{"compound": "alpha-Al₂O₃", "system": "complex of a Ca-on-Al substitution and a Hf-on-Al substitution (Ca_{Al}–Hf_{Al}), charge +1, spin 1/2, about C1 symmetry, nucleus: Al with 6 O at 1.79 to 2.18 Å, 2.18 Å from the atom with the most spin", "method": "PBEsol on HSE06 geometries", "remark": "the isotropic part lacks core polarization", "isotropic ²⁷Al hyperfine coupling a [MHz]": -14.0, "axial ²⁷Al hyperfine coupling b (A∥ = a + 2b) [MHz]": 0.06}
{"compound": "wurtzite AlN", "space_group": "P6₃mc", "system": "complex of a C-on-N substitution and a Mg-on-Al substitution (C_{N}–Mg_{Al}), charge +1, spin 1/2, about C1 symmetry, nucleus: Al with 3 N at 1.86 to 1.88 Å and 1 C at 1.93 Å, 1.93 Å from the atom with the most spin", "method": "HSE06", "remark": "this charge is never the stable one; the isotropic part lacks core polarization", "isotropic ²⁷Al hyperfine coupling a [MHz]": -25.1, "axial ²⁷Al hyperfine coupling b (A∥ = a + 2b) [MHz]": -0.46}
{"compound": "cubic diamond (C)", "system": "complex of Al on a lattice site and a single vacancy (Al_{C}–Vac_{C}), charge -2, spin 1/2, about C2h symmetry, nucleus: Al with 6 C at 2.00 to 2.02 Å, part of the defect, 2.02 Å from the atom with the most spin", "method": "PBEsol on HSE06 geometries", "remark": "not a gapped ground state in this method; the isotropic part lacks core polarization", "isotropic ²⁷Al hyperfine coupling a [MHz]": -32.8, "axial ²⁷Al hyperfine coupling b (A∥ = a + 2b) [MHz]": 1.05}
{"compound": "HfZrO₄ (hafnium zirconium oxide)", "space_group": "Pc", "system": "complex of an Al-on-Zr substitution and an Al-on-Zr substitution (Al_{Zr}–Al_{Zr}), polar orthorhombic phase, Hf and Zr in alternate (001) planes, charge -1, spin 1/2, about C1 symmetry, nucleus: Al with 6 O at 1.87 to 2.04 Å, part of the defect, 1.87 Å from the atom with the most spin", "method": "HSE06", "remark": "this charge is never the stable one; the isotropic part lacks core polarization", "isotropic ²⁷Al hyperfine coupling a [MHz]": -29.7, "axial ²⁷Al hyperfine coupling b (A∥ = a + 2b) [MHz]": 1.33}
{"compound": "wurtzite GaN", "space_group": "P6₃mc", "system": "complex of an Al-on-Ga substitution and a Mg-on-Ga substitution (Al_{Ga}–Mg_{Ga}), charge 0, spin 1/2, about C1 symmetry, nucleus: Al with 4 N at 1.85 to 1.91 Å, part of the defect, 3.8 Å from the atom with the most spin", "method": "r2SCAN on HSE06 geometries", "remark": "may not be the lowest state of this charge; not fully relaxed; the cell is far too small for this state; the isotropic part lacks core polarization", "isotropic ²⁷Al hyperfine coupling a [MHz]": -3.24, "axial ²⁷Al hyperfine coupling b (A∥ = a + 2b) [MHz]": 0.08}